* wurtzite AlN [P6_3mc, no. 186], Na at the Al position (Na_Al), charge -1, spin 1/2, about Cs symmetry, nucleus: Al with 4 N at 1.87 to 1.88 Å, 1.88 Å from the atom with the most spin, mean of 2 alike: PBEsol on HSE06 geometries aluminum-27 nuclear quadrupole coupling eQV_zz/h 3.22 MHz, net spin within the atom's Voronoi cell 0.000 electrons
* α-Al2O3 [R-3c], Cl on O's site next to Zn on Al's site, charge +1, spin 1/2, about C1 symmetry, nucleus: Al with 6 O at 1.82 to 2.01 Å, 1.87 Å from the atom with the most spin: r2SCAN on HSE06 geometries aluminum-27 nuclear quadrupole coupling eQV_zz/h -2.88 MHz, net spin within the atom's Voronoi cell -0.008 electrons